## MgLa3Al2(110) surface (space group P4/mmm), t_film = 10.6 Å
r2SCAN results
surface energy: 0.9 J m-2

## wolframite-type GaTaO4 (space group P2/c), H dopant on an O site (next to 2 Ga and 1 Ta), substituted fraction x = 1/16
r2SCAN+D3(BJ)-ATM results
substitution energy E_sub: 5.7 eV

## In4AlP2Sb3 (space group C2), (100) surface, 19.5 Å film
PBEsol results
electron affinity: 3.5 eV

## AuZnGe (space group F-43m)
r2SCAN+SOC results
calculated E_gap: 0.0 eV

## CaRhN (space group P4_2/mmc), Mn dopant on a Rh site, substituted fraction x = 1/8
r2SCAN results
substitution energy E_sub: -0.5 eV

## ScPt6In (space group P4/mmm), Al dopant on an In site, substituted fraction x = 1/4
r2SCAN results
length of lattice vector a: 3.990 Å
unit cell dimension c: 7.953 Å
⟨d_NN⟩ (dopant site, 12-fold coordination): 2.780 Å
relative change in volume per atom: -1.148 %

## Co2Se3, (0001) film, about 10 Å thick, with Cr for the outermost Co
PBEsol results
degree of spin polarisation around E_F: 3.62 %

## In5AlP3Sb3 (space group Cm), Sn substituting for Sb (next to 4 In), 1 in 9
r2SCAN results
remark: doubtful
substitution energy E_sub: 0.9 eV

## AgCu5 (space group P4/mmm)
EAM (force field) results
single-crystal elastic constant C44: 70.37 GPa
isotropic Poisson ratio (VRH): 0.348
polycrystalline longitudinal sound velocity: 4.726 km/s
S-wave velocity of the polycrystalline material: 2.282 km/s
elastic Debye temperature θ_D: 326.7 K

## ReGaSi(110) surface (space group P4/nmm), t_film = 11.2 Å
HSE06 results
remark: doubtful
workfunction: 4.3 eV

## Ta3W2Mo4 (space group P-3m1), neutral missing Mo atom (next to 4 Ta and 4 W), 36 atoms per supercell, pure elements as reference
PBEsol results
E_form: 3.8 eV

## Sc3ZrSn2 (space group P-4m2)
r2SCAN+D3(BJ)-ATM results
DOS near E_F (about ±0.4 eV): 0.727 states/eV per atom

## TiWO5 (space group Pmm2), Ga dopant on a Ti site, 25% Ga-doped
HSE06 results
calculated maximum bandgap in the neighbourhood of the Fermi energy: 1.111 eV
calculated occupied-unoccupied gap: 0.000 eV

## FeRhNi2 (space group I4/mmm)
r2SCAN results
polycrystalline longitudinal sound velocity: 6.007 km/s
S-wave velocity of the polycrystalline material: 3.170 km/s
elastic Debye temperature θ_D: 462.6 K

## Ba5ZnIn2 (space group Pbam)
SevenNet-0 (machine-learned potential) results
remark: without LO-TO splitting
highest-frequency Γ mode without LO–TO splitting: 99 cm⁻¹

## CaZnGa3 (space group I-4m2), neutral missing Ga atom (5-fold site), 25 atoms per supercell, pure elements as reference
PBEsol results
E_form: 1.1 eV

## LiSnAs (space group R-3m), Ge substituting for As, 25% Ge
HSE06 results
calculated occupied-unoccupied gap: 0.000 eV

## UPb2TeO8 (space group P2_1/c)
HISS results
calculated smallest valence-to-conduction band gap at the same k-point: 4.522 eV

## YbIr, (110) thin film, about 12 Å thick, with cobalt in place of the outermost iridium
PBEsol results
remark: doubtful; 4f moments left out
magnetization M: 0.3 μB/atom

## CaPdCuGa2(100) surface (space group I-4m2), t_film = 6.4 Å
r2SCAN+SOC results
surface energy: 1.1 J m-2

## Np2Pt2In (space group P4/mbm), (100) surface, 11.4 Å film
MACE-MPA-0 (machine-learned potential) results
surface energy: 1.3 J m-2

## Na2LaYS4 (space group P2/m)
PET-OMat-S (machine-learned potential) results
ΔE_f: -1.9 eV/atom

## GaAl2BP4 (space group Amm2), Si substituting for Al, 1 in 8
LDA results
remark: doubtful: it includes the strain energy of another functional's geometry
substitution energy E_sub: 1.2 eV

## MgYAlGe2 (space group P3m1), Li dopant on a Mg site, 11.1% Li-doped
r2SCAN results
DOS near E_F (about ±0.4 eV): 0.133 states/eV per atom